First-principles data

| formula | space group | system | functional | remark | result |
|---|---|---|---|---|---|
| amorphous mixed oxide of indium, gallium and zinc in the atomic proportions 2:1:1 | - | O atom (bonded to 1 In and 2 Ga; 3.38 Å from the defect) at an O vacancy (charge 0; the missing O was bonded to 1 In, 1 Ga and 2 Zn; nearest metals In at 1.5 Å, Ga at 1.8 Å, Zn at 1.8 Å, Zn at 2.8 Å and Ga at 3.7 Å) | DFT (r2SCAN) | not checked against measurements; a learned potential made the glass; with the core hole its sign may differ | initial-state O 1s core-level shift (CLS) from the mean O binding energy in the defect-free film 0.15 eV; defect-induced initial-state shift in the O 1s binding energy of the same atom -0.08 eV |
| NiAl | #221 | randomly located nitrogen interstitial defects (N_i), N_defects/N_sites = 2.8/100, static ions, directional average | PBEsol + Kubo-Greenwood | not checked against measurements | residual resistivity ρ0 39.4 micro-ohm cm; ρ_res/c (c = defect concentration) 14 μΩ cm per % of sites |
| In-Zn-O in the amorphous phase (In:Zn at. ratio 1:1) | - | O atom (bonded to 2 In and 1 Zn; 3.21 Å from the defect) at an O vacancy (charge 0; the missing O was bonded to 1 In and 3 Zn; nearest metals Zn at 1.4 Å, Zn at 1.8 Å, Zn at 1.9 Å, In at 2.3 Å and Zn at 3.0 Å) | DFT (r2SCAN) | not checked against measurements; a learned potential made the glass; with the core hole its sign may differ | initial-state O 1s core-level shift (CLS) from the mean O binding energy in the defect-free film -0.75 eV; defect-induced initial-state shift in the O 1s binding energy of the same atom 0.03 eV |
| amorphous InGaZnO4 | - | H atom (of a hydroxyl; nearest O at 0.984 and 1.83 Å; its O has Ga at 1.89 Å (which has 4 O), In at 2.25 Å (6 O)) at interstitial H (charge -1; as a hydroxyl; nearest metals Ga at 2.5 Å, In at 2.7 Å, In at 2.9 Å, In at 2.9 Å and Zn at 3.0 Å) | LAK on r²SCAN geometries | such values missed their lab check, which had only other elements; a learned potential made the glass; it may ionize in a larger cell; metals trap two of the electrons, and in HSE06 such forms are almost never as stable as charge +1; includes a lasting rearrangement of the glass | quadrupolar coupling C_Q(²H) 0.232 MHz; electric-field-gradient (EFG) asymmetry η 0.05 |
| rutile TiO2 with 4 F_O and 1 V_Ti per 8-f.u. cell | - | most stable of the configurations tested, unstressed C2/m structure | DFT (LDA) | not checked against measurements | theoretical band gap 2.17 eV |
| HfZrO4 | #7 | vacancy on the Zr sublattice, spin magnetic moments of 1 and 0 μB in charge states -3 and -4, respectively, metastable in charge state -4 | HISS | one charge is never the lowest (negative U); the host also self-traps holes; such values missed their lab check | vertical PL energy, valence band hole captured by the defect at q = -4 0.73 eV; vertical optical ionization energy, hole to the valence band, initial charge state -3 4.24 eV |
| HfSiO4 | #141 | vacancy on the O sublattice adjacent to a vacancy on the O sublattice, charge -1, spin 1/2, about C1 symmetry, nucleus: Hf with 6 O at 2.13 to 2.58 Å, with the most spin | r²SCAN on HSE06 geometries | hardly checked against measurements for such a metal; this charge is never the stable one; the orbital term is left out, and may be large; the isotropic part lacks core polarization | isotropic component of the ¹⁷⁷Hf hyperfine tensor -29.8 MHz; ¹⁷⁷Hf anisotropic hyperfine parameter b (A∥ = a + 2b) -5.88 MHz |
| PF3⁻ formation from RhH(PF3)3 by gas-phase DEA with loss of neutral RhH(PF3)2 | - | - | PBE0-D3(BJ)//ωB97X-D3(BJ) | not checked against measurements | thermochemical threshold Eth(0 K) 2.00 eV |
| the reaction SiH2F2* → SiHF2* + H* on Mo(110) | - | - | optB88-vdW//rev-vdW-DF2 | the same calculation in rev-vdW-DF2 missed its lab check; it probably has a faster way to split | ETS − EIS, with the adsorbed reactant as initial state 0.03 eV; apparent activation barrier, referenced to the gas-phase reactant -1.94 eV |
| V_O with added H near the a-HfO2/a-InGaZn4O7 interface | - | depth in a-InGaZn4O7 = 0.9 Å, relative to interface 2 | HISS | one site in one model; a nearby site is lower; a lower state of another sort isn't counted; a lower structure may be missing; the passivant doesn't stay bonded at the defect; its depth differs with its charge; not checked against measurements | energy gain on capture of a free H atom (positive if bound), Fermi level at the a-InGaZn4O7 valence band maximum 5.96 eV |
| amorphous Ta2O5 with 4.7 OH/nm² | - | tricarbonyl(trimethylenemethane)ruthenium adsorbed on a full inhibitor layer of ethanol (bound by EtOH + OH* → C2H5O* + H2O; 4.7 per nm²), less one molecule per cell,, 1.27 nm² supercell, gas pressure 10 Pa | transition-state theory on optB88-vdW//r²SCAN+rVV10 | not checked against measurements; one patch of a glass that a learned potential made; the slab has a lower form; with estimated vibrations | base-10 logarithm of the equilibrium fractional coverage of the intact adsorbate at 250 °C, without reactions -6.7 |
| Si-O scission by HF2⁻ (aqueous, HSQ cluster model SiH3-OSiH3) | - | 3 added explicit waters, c(etchant) = 1 mol/L, along the associative path | LC-ωPBE-D3(BJ)/SMD//B3LYP-D4 | this method missed its lab check | Gibbs free energy of the reactant complex relative to the separated reactants at 25 °C 35.1 kJ/mol; free energy of activation from the separated reactants to the first transition state at 25 °C (Si–F bond formation with 2 hydrogen transfers) 64.2 kJ/mol; Gibbs free energy of the intermediate (adduct) relative to the separated reactants at 25 °C 36.1 kJ/mol; ΔG(TS2, Si–O cleavage + 2 H transfers) vs. separated reactants at 25 °C 44.6 kJ/mol; ΔG(separated reactants → product complex) at 25 °C 11.9 kJ/mol |
| H/Si(100)-(2×1) at 1 ML coverage (one H on each dimerized Si) | - | band of the symmetric N-C stretch of CH3 bonded to N (mixed with the rock of CH3 bonded to N; 2 modes per cell) at the reacting site after the step Si-H* + HfCp(NMe2)3 → Si-Hf(C5H5)(NMe2)2* + HNMe2, cell covering 1.2 square nanometres | DFT-PBEsol | the product may have lower forms | average bond length for the stretching mode 1.447 Å |
| C2H6* dissociation to 2 CH3* on the Al termination of RuAl(100) | - | - | RPBE//rev-vdW-DF2 | - | ETS − EIS, with the adsorbed reactant as initial state 2.44 eV; apparent activation barrier, referenced to the gas-phase reactant 2.52 eV |
| clean (0001) surface of ruthenium | - | reaction [C2H3O2]* + HfCp2Cl2 → Cl* + [C2H3O2]Hf(C5H5)2Cl* (HfCp2Cl2 = dichlorobis(cyclopentadienyl)hafnium) at a full inhibitor layer of acetic acid (bound by AcOH → C2H3O2* + ½ H2; 7.6 per nm²), less one molecule per cell,, 1.57 nm² supercell, gas pressure 10 Pa | transition-state theory on optB88-vdW//r²SCAN+rVV10 | not checked against measurements; from a constrained structure, not a true saddle; with estimated vibrations | log10 of the net rate per site in s⁻¹ at 150 °C, ignoring competing reactions -18.2; log10 of the net rate per site in s⁻¹ at 250 °C, ignoring competing reactions -15.2; log10 of the net rate per site in s⁻¹ at 350 °C, ignoring competing reactions -13.1 |
| F-43m InAs host with selenium incorporated at 3.12% of the arsenic lattice positions (5.6×10²⁰ cm⁻³) | - | ordered neutral dopants, r2SCAN+rVV10 lattice parameters of the pristine host, spin-orbit coupling neglected | HSE06 on r²SCAN geometries | not checked against measurements | doping-induced valence band edge shift (aligned at the host cores) -0.071 eV; spectral weight PKm(k) of the valence band edge state 98 %; Se character of the VBM 1.5 %; doping-induced conduction band edge shift (aligned at the host cores) -0.107 eV; Bloch spectral weight of the CB edge 99 %; CBM weight on Se 1.3 % |
| CoCp2 adsorbed on 4H-SiC(0001), with one OH on each top Si atom | - | 1.02 intact molecules per nm² | r²SCAN+rVV10 | the gap nearly closes, so it's sensitive to the cell and method; an idealized termination | shortest nonbonded H···O distance between adsorbate H and surface O 2.40 Å; largest Co-C bond length change upon adsorption -0.053 Å; largest change in d(C–C) from the free to the adsorbed molecule 0.028 Å |
| tetragonal MoSi2 | - | Zn-for-Mo substitution | DFT-PBEsol | not checked against measurements | lowest eigenvalue of the elastic dipole tensor (positive for lattice expansion) -0.5 eV; intermediate eigenvalue of the elastic dipole tensor (positive for lattice expansion) 6.6 eV; elastic dipole tensor, max. principal value (> 0 for expansion) 6.6 eV |
| 5-atom In cluster on α-cristobalite SiO2(101) at 4.9 F nm⁻² | - | lowest-lying isomer found, unreacted with the support | rev-vdW-DF2 | the same calculation in r2SCAN+rVV10 missed its lab check; rests on an intact structure that is metastable against reacting with the surface | splitting energy into 3-atom + 2-atom adsorbed clusters 2.19 eV |
| isolated Cl⁰–K⁰ atom pair | - | most stable electronic state found within the spin-unrestricted approach | scalar-relativistic r²SCAN | - | number of unpaired electrons (nα − nβ) at r = 0.15 Å 2; number of unpaired electrons (nα − nβ) at r = 0.2 Å 4; number of unpaired electrons (nα − nβ) at r = 0.25 Å 4; number of unpaired electrons (nα − nβ) at r = 0.3 Å 2; number of unpaired electrons (nα − nβ) at r = 0.35 Å 2; number of unpaired electrons (nα − nβ) at r = 0.4 Å 2 |
| carbon dangling bond (three silicon neighbors) with added hydrogen near the interface between SiO2 and the (11-20) face of 4H-SiC | - | 0.9 Å deep in the 4H-SiC, measured from interface 1 | hybrid DFT (HSE06) | one site in one model | total spin magnetisation in charge state 0 0.00 μB |
| amorphous mixed oxide of indium, gallium and zinc in the atomic proportions 1:3:2 | - | O atom (bonded to 3 Ga and 1 Zn at 1.86 to 2.38 Å), non-defective cell, melt-quench realization 3 | HSE06 on r²SCAN geometries | such values missed their lab check; a learned potential made the glass | nuclear quadrupole coupling constant C_Q of ¹⁷O 3.48 MHz |
| CH3N(ads) → CH3(ads) + N(ads) on Ti5Si3(0001) with mixed Si/Ti termination | - | - | optB88-vdW//rev-vdW-DF2 | not checked against measurements; the program warned about an electronic state | reaction energy with each species adsorbed separately -1.31 eV |
| single Cr atom on free-standing graphene with a divacancy whose rim is decorated with one H on each of its 4 atoms | - | - | HSE06+rVV10 on r²SCAN+rVV10 geometries | not checked against measurements; assumes that the spin changes freely; a lower state that displaces an atom of the sheet isn't counted | energy barrier for passing through the monolayer from its lowest-energy site 0.45 eV |